an isolated pair of neutral Pd and Os atoms, lowest electronic state found, classical scattering by the repulsive part of the potential, by centre-of-mass energy by scalar-relativistic MP2 (remark: not checked against measurements; less sure, as one determinant describes the pair poorly) -> σMT(E = 100 eV) 4.97 Å²
isolated Mg⁰–Sb⁰ atom pair, lowest electronic state found, classical scattering, repulsive part of the potential, vs. center-of-mass energy by scalar-relativistic ωB97M-V (remark: not checked against measurements) -> σMT(E = 100 eV) 3.81 Å², σMT(E = 300 eV) 2.28 Å², σMT(E = 1000 eV) 1.14 Å²
an isolated pair of neutral Ne and Xe atoms, lowest electronic state found, classical scattering by the repulsive part of the potential, by centre-of-mass energy by scalar-relativistic CCSD(T) (remark: the same calculation in r2SCAN missed its lab check on noble gases' repulsion below 80 eV; less sure, as one determinant describes the pair poorly) -> σMT(E = 3000 eV) 0.495 Å²
isolated O⁰–Si⁰ atom pair, lowest electronic state found, classical scattering, repulsive part of the potential, vs. center-of-mass energy by scalar-relativistic PBE0 (remark: not checked against measurements) -> σMT(E = 100 eV) 2.03 Å², σMT(E = 300 eV) 1.06 Å², σMT(E = 1000 eV) 0.442 Å², σMT(E = 3000 eV) 0.174 Å²
isolated Sb⁰–Te⁰ atom pair, lowest electronic state found, classical scattering, repulsive part of the potential, vs. center-of-mass energy by scalar-relativistic PBE0 (remark: not checked against measurements) -> σMT(E = 100 eV) 5.80 Å², σMT(E = 300 eV) 3.73 Å², σMT(E = 1000 eV) 2.12 Å², σMT(E = 3000 eV) 1.13 Å²
isolated Rh⁰–Tl⁰ atom pair, lowest electronic state found, classical scattering, repulsive part of the potential, vs. center-of-mass energy by scalar-relativistic LDA (remark: not checked against measurements) -> σMT(E = 100 eV) 5.54 Å², σMT(E = 300 eV) 3.65 Å², σMT(E = 1000 eV) 2.11 Å², σMT(E = 3000 eV) 1.19 Å²
an isolated pair of neutral B and Nb atoms, lowest electronic state found, classical scattering by the repulsive part of the potential, by centre-of-mass energy by scalar-relativistic MP2 (remark: not checked against measurements) -> σMT(E = 100 eV) 2.36 Å², σMT(E = 300 eV) 1.34 Å², σMT(E = 1000 eV) 0.605 Å², σMT(E = 3000 eV) 0.256 Å²
isolated N⁰–Pt⁰ atom pair, lowest electronic state found, classical scattering, repulsive part of the potential, vs. center-of-mass energy by scalar-relativistic PBE0 (remark: not checked against measurements) -> σMT(E = 100 eV) 2.69 Å², σMT(E = 300 eV) 1.70 Å², σMT(E = 1000 eV) 0.894 Å², σMT(E = 3000 eV) 0.428 Å²
an isolated pair of neutral P and Nb atoms, lowest electronic state found, classical scattering by the repulsive part of the potential, by centre-of-mass energy by scalar-relativistic CCSD(T) (remark: not checked against measurements; less sure, as one determinant describes the pair poorly) -> σMT(E = 100 eV) 3.85 Å², σMT(E = 300 eV) 2.32 Å², σMT(E = 1000 eV) 1.13 Å², σMT(E = 3000 eV) 0.542 Å²
isolated Rb⁰–Cs⁰ atom pair, lowest electronic state found, classical scattering, repulsive part of the potential, vs. center-of-mass energy by scalar-relativistic r²SCAN (remark: not checked against measurements) -> σMT(E = 100 eV) 6.22 Å², σMT(E = 300 eV) 3.63 Å², σMT(E = 1000 eV) 1.90 Å², σMT(E = 3000 eV) 0.996 Å²
isolated Ge⁰–In⁰ atom pair, lowest electronic state found, classical scattering, repulsive part of the potential, vs. center-of-mass energy by scalar-relativistic MP2 (remark: not checked against measurements) -> σMT(E = 100 eV) 4.48 Å², σMT(E = 300 eV) 2.91 Å²
isolated Cl⁰–V⁰ atom pair, lowest electronic state found, classical scattering, repulsive part of the potential, vs. center-of-mass energy by scalar-relativistic MP2 (remark: not checked against measurements; less sure, as one determinant describes the pair poorly) -> σMT(E = 100 eV) 3.16 Å², σMT(E = 300 eV) 1.88 Å², σMT(E = 1000 eV) 0.918 Å², σMT(E = 3000 eV) 0.414 Å²
isolated Be⁰–Sr⁰ atom pair, lowest electronic state found, classical scattering, repulsive part of the potential, vs. center-of-mass energy by scalar-relativistic CCSD(T) (remark: not checked against measurements; less sure, as one determinant describes the pair poorly) -> σMT(E = 100 eV) 2.44 Å², σMT(E = 300 eV) 1.22 Å², σMT(E = 1000 eV) 0.517 Å², σMT(E = 3000 eV) 0.199 Å²
isolated Ta⁰–Pt⁰ atom pair, lowest electronic state found, classical scattering, repulsive part of the potential, vs. center-of-mass energy by scalar-relativistic PBE0 (remark: not checked against measurements) -> σMT(E = 100 eV) 5.20 Å², σMT(E = 300 eV) 3.57 Å², σMT(E = 1000 eV) 2.17 Å², σMT(E = 3000 eV) 1.29 Å²
isolated Mg⁰–Cr⁰ atom pair, lowest electronic state found, classical scattering, repulsive part of the potential, vs. center-of-mass energy by scalar-relativistic r²SCAN (remark: not checked against measurements) -> σMT(E = 100 eV) 3.02 Å², σMT(E = 300 eV) 1.64 Å², σMT(E = 1000 eV) 0.736 Å², σMT(E = 3000 eV) 0.334 Å²
isolated Mg⁰–Bi⁰ atom pair, lowest electronic state found, classical scattering, repulsive part of the potential, vs. center-of-mass energy by scalar-relativistic r²SCAN (remark: not checked against measurements) -> σMT(E = 100 eV) 4.17 Å², σMT(E = 300 eV) 2.53 Å², σMT(E = 1000 eV) 1.30 Å², σMT(E = 3000 eV) 0.645 Å²
an isolated pair of neutral Zr and Pt atoms, lowest electronic state found, classical scattering by the repulsive part of the potential, by centre-of-mass energy by scalar-relativistic MP2 (remark: not checked against measurements; far from CCSD(T), as second order isn't enough) -> σMT(E = 100 eV) 4.89 Å², σMT(E = 300 eV) 3.31 Å²
isolated Mg⁰–Sr⁰ atom pair, lowest electronic state found, classical scattering, repulsive part of the potential, vs. center-of-mass energy by scalar-relativistic Hartree-Fock (remark: not checked against measurements) -> σMT(E = 100 eV) 3.88 Å², σMT(E = 300 eV) 2.05 Å², σMT(E = 1000 eV) 0.987 Å², σMT(E = 3000 eV) 0.450 Å²
isolated Li⁰–Au⁰ atom pair, lowest electronic state found, classical scattering, repulsive part of the potential, vs. center-of-mass energy by scalar-relativistic PBE0 (remark: not checked against measurements) -> σMT(E = 100 eV) 2.21 Å², σMT(E = 300 eV) 1.19 Å², σMT(E = 1000 eV) 0.543 Å², σMT(E = 3000 eV) 0.230 Å²
isolated Ca⁰–Cd⁰ atom pair, lowest electronic state found, classical scattering, repulsive part of the potential, vs. center-of-mass energy by scalar-relativistic LDA (remark: not checked against measurements) -> σMT(E = 100 eV) 4.27 Å², σMT(E = 300 eV) 2.55 Å², σMT(E = 1000 eV) 1.37 Å², σMT(E = 3000 eV) 0.689 Å²
isolated Cu⁰–Cd⁰ atom pair, lowest electronic state found, classical scattering, repulsive part of the potential, vs. center-of-mass energy by scalar-relativistic ωB97M-V (remark: not checked against measurements) -> σMT(E = 100 eV) 4.38 Å², σMT(E = 300 eV) 2.75 Å², σMT(E = 1000 eV) 1.48 Å², σMT(E = 3000 eV) 0.796 Å²
isolated Mn⁰–Pb⁰ atom pair, lowest electronic state found, classical scattering, repulsive part of the potential, vs. center-of-mass energy by scalar-relativistic Hartree-Fock (remark: not checked against measurements) -> σMT(E = 100 eV) 5.08 Å², σMT(E = 300 eV) 3.09 Å², σMT(E = 1000 eV) 1.66 Å², σMT(E = 3000 eV) 0.908 Å²
an isolated pair of neutral P and Rb atoms, lowest electronic state found, classical scattering by the repulsive part of the potential, by centre-of-mass energy by scalar-relativistic r²SCAN (remark: not checked against measurements) -> σMT(E = 100 eV) 4.00 Å², σMT(E = 300 eV) 2.31 Å², σMT(E = 1000 eV) 1.09 Å², σMT(E = 3000 eV) 0.512 Å²
an isolated pair of neutral Kr and Mo atoms, lowest electronic state found, classical scattering by the repulsive part of the potential, by centre-of-mass energy by scalar-relativistic LDA (remark: not checked against measurements) -> σMT(E = 100 eV) 4.82 Å², σMT(E = 300 eV) 3.02 Å², σMT(E = 1000 eV) 1.60 Å², σMT(E = 3000 eV) 0.839 Å²
isolated Hf⁰–Bi⁰ atom pair, lowest electronic state found, classical scattering, repulsive part of the potential, vs. center-of-mass energy by scalar-relativistic ωB97M-V (remark: not checked against measurements) -> σMT(E = 100 eV) 6.08 Å², σMT(E = 300 eV) 3.93 Å², σMT(E = 1000 eV) 2.29 Å², σMT(E = 3000 eV) 1.33 Å²
single gas-phase pair of neutral Ga atoms, lowest electronic state found, classical scattering, repulsive part of the potential, vs. center-of-mass energy by scalar-relativistic Hartree-Fock (remark: not checked against measurements) -> σMT(E = 100 eV) 3.67 Å², σMT(E = 300 eV) 2.34 Å², σMT(E = 1000 eV) 1.27 Å², σMT(E = 3000 eV) 0.646 Å²
isolated Ti⁰–Pt⁰ atom pair, lowest electronic state found, classical scattering, repulsive part of the potential, vs. center-of-mass energy by scalar-relativistic MP2 (remark: not checked against measurements; far from CCSD(T), as second order isn't enough) -> σMT(E = 100 eV) 4.06 Å², σMT(E = 300 eV) 2.68 Å², σMT(E = 1000 eV) 1.54 Å², σMT(E = 3000 eV) 0.833 Å²
isolated H⁰–Li⁰ atom pair, lowest electronic state found, classical scattering, repulsive part of the potential, vs. center-of-mass energy by scalar-relativistic ωB97M-V (remark: not checked against measurements) -> σMT(E = 100 eV) 0.213 Å², σMT(E = 300 eV) 0.0568 Å²
an isolated pair of neutral Mg and Rb atoms, lowest electronic state found, classical scattering by the repulsive part of the potential, by centre-of-mass energy by scalar-relativistic ωB97M-V (remark: not checked against measurements) -> σMT(E = 100 eV) 3.75 Å², σMT(E = 300 eV) 2.00 Å², σMT(E = 1000 eV) 0.973 Å², σMT(E = 3000 eV) 0.441 Å²
an isolated pair of neutral Co and Sn atoms, lowest electronic state found, classical scattering by the repulsive part of the potential, by centre-of-mass energy by scalar-relativistic MP2 (remark: not checked against measurements; less sure, as one determinant describes the pair poorly; far from CCSD(T), as second order isn't enough) -> σMT(E = 100 eV) 4.34 Å², σMT(E = 300 eV) 2.77 Å²
isolated Kr⁰–W⁰ atom pair, lowest electronic state found, classical scattering, repulsive part of the potential, vs. center-of-mass energy by scalar-relativistic ωB97M-V (remark: not checked against measurements) -> σMT(E = 100 eV) 5.11 Å², σMT(E = 300 eV) 3.23 Å², σMT(E = 1000 eV) 1.80 Å², σMT(E = 3000 eV) 0.997 Å²
an isolated pair of neutral Te and Hf atoms, lowest electronic state found, classical scattering by the repulsive part of the potential, by centre-of-mass energy by scalar-relativistic MP2 (remark: not checked against measurements) -> σMT(E = 100 eV) 5.69 Å²